Calculated properties

We ran r2SCAN+rVV10 on Ba₂Bi₂O₂Te₃ in C2/m (remark: without LO-TO splitting) and found that its ω_max(Γ) is 509 1/cm. We ran DFT (r2SCAN) on LaBiO3 in R-3 (remark: without LO-TO splitting) and found that its ω_max(Γ) is 566 1/cm. When BCuSSe in I2₁2₁2₁ is calculated with DFT (r2SCAN) (remark: without LO-TO splitting), the ω_max(Γ) is 632 1/cm. We ran r2SCAN+U on BaCr₂O₄ in Pmmn (remark: without LO-TO splitting) and found that its ω_max(Γ) is 653 1/cm. We ran DFT (r2SCAN) on B2 CoGa (remark: without LO-TO splitting) and found that its ω_max(Γ) is 244 1/cm. We ran DFT (r2SCAN) on BiK₃O₃ in I-43m (remark: without LO-TO splitting) and found that its ω_max(Γ) is 586 1/cm. When F₆Fe₄O in P4₂/nmc is calculated with r2SCAN+U (remark: without LO-TO splitting), the ω_max(Γ) is 504 1/cm. When F₂HMn₂O₃P in Pnma is calculated with r2SCAN+U (remark: without LO-TO splitting), the ω_max(Γ) is 2546 1/cm. When GdMoN₃ in C2/c is calculated with DFT (r2SCAN) (remark: without LO-TO splitting), the ω_max(Γ) is 985 1/cm. We ran r2SCAN+rVV10 on Cl₆PuTl₂ in C2/m (remark: has imaginary modes; without LO-TO splitting) and found that its ω_max(Γ) is 304 1/cm. We ran r2SCAN+rVV10 on Ba₃OSi in Pnma (remark: without LO-TO splitting) and found that its ω_max(Γ) is 308 1/cm. We ran DFT (r2SCAN) on Hf2Ag in I4/mmm (remark: without LO-TO splitting) and found that its ω_max(Γ) is 162 1/cm. When EuTmCuS3 in Cmcm is calculated with DFT (r2SCAN) (remark: has imaginary modes; without LO-TO splitting), the ω_max(Γ) is 305 1/cm. When ZnV3O8 in Cm is calculated with r2SCAN+U (remark: has imaginary modes; without LO-TO splitting), the ω_max(Γ) is 1000 1/cm. When As2Se2S in R3m is calculated with r2SCAN+rVV10 (remark: has imaginary modes; without LO-TO splitting), the ω_max(Γ) is 297 1/cm. When LiTaO3 in P4mm is calculated with DFT (r2SCAN) (remark: has imaginary modes; without LO-TO splitting), the ω_max(Γ) is 717 1/cm. When Pt₃Ta in Pmmn is calculated with DFT (r2SCAN) (remark: without LO-TO splitting), the ω_max(Γ) is 180 1/cm. We ran DFT (r2SCAN) on Al₂CaGeO₆ in C2/c (remark: has imaginary modes; without LO-TO splitting) and found that its ω_max(Γ) is 877 1/cm. We ran DFT (r2SCAN) on AuPb₄Rb₃ in Pmmn (remark: without LO-TO splitting) and found that its ω_max(Γ) is 127 1/cm. We ran DFT (r2SCAN) on SrNb4O11 in P6322 (remark: without LO-TO splitting) and found that its ω_max(Γ) is 882 1/cm. We ran DFT (r2SCAN) on CaIrLaO₆ in P-31c (remark: has imaginary modes; without LO-TO splitting) and found that its ω_max(Γ) is 752 1/cm. We ran r2SCAN+rVV10 on CH₅FO₄PSc in P2₁2₁2₁ (remark: without LO-TO splitting) and found that its ω_max(Γ) is 3653 1/cm. We ran r2SCAN+rVV10 on RbCuBr3 in I4/mmm (remark: without LO-TO splitting) and found that its ω_max(Γ) is 269 1/cm. We ran DFT (r2SCAN) on A-site-ordered spinel Cr₄CuInS₈ (remark: without LO-TO splitting) and found that its ω_max(Γ) is 402 1/cm. We ran DFT (r2SCAN) on AlFeHfIr in F-43m (remark: without LO-TO splitting) and found that its ω_max(Γ) is 297 1/cm. When ordered Zr₀.₂₅Ti₀.₇₅N in Cmmm is calculated with DFT (r2SCAN) (remark: without LO-TO splitting), the ω_max(Γ) is 617 1/cm. When MnNaO₄V in Pnma is calculated with r2SCAN+U (remark: without LO-TO splitting), the ω_max(Γ) is 905 1/cm. When FeMnO₈P₂ in Pmc2₁ is calculated with r2SCAN+U (remark: without LO-TO splitting), the ω_max(Γ) is 1209 1/cm. We ran r2SCAN+U on F₁₁FeSn₂ in Ibam (remark: has imaginary modes; without LO-TO splitting) and found that its ω_max(Γ) is 687 1/cm. We ran DFT (r2SCAN) on LaN₂PaTe in I4mm (remark: without LO-TO splitting) and found that its ω_max(Γ) is 518 1/cm. When Ba₂O₆RuSr in I4/m is calculated with DFT (r2SCAN) (remark: without LO-TO splitting), the ω_max(Γ) is 737 1/cm. We ran DFT (r2SCAN) on MoO₅Sr₂ in P1 (remark: without LO-TO splitting) and found that its ω_max(Γ) is 883 1/cm.